First-principles data

Within r²SCAN on HSE06 geometries, a substitutional iridium impurity at the hafnium site (IrHf) in baddeleyite-type HfO₂ (charge 0, spin 1/2, about C1 symmetry, nucleus: O with 1 Ir at 1.94 Å and 2 Hf at 2.06 to 2.16 Å, 1.94 Å from the atom with the most spin) is found to have a quadrupole coupling eQVzz/h of ¹⁷O of -5.35 MHz and a net spin on the atom (in its Voronoi cell) of 0.082 electrons.